Simulation summary

[DFT (r2SCAN)] O interstitial in amorphous In-Zn-O (In:Zn = 1:2), at a site where it rests at charge 0 as a peroxide ion, with O bonded to Zn at 2.04 Å, Zn at 2.05 Å, Zn at 2.11 Å, and O bonded to Zn at 2.01 Å, Zn at 2.02 Å (remark: a learned potential made the glass; not checked against measurements, and a related check on crystals missed; a single hole may be bound too weakly; one site in one model): E_CBM - E(-1/0) = 0.01 eV, E(-1/0) - E_VBM = 0.90 eV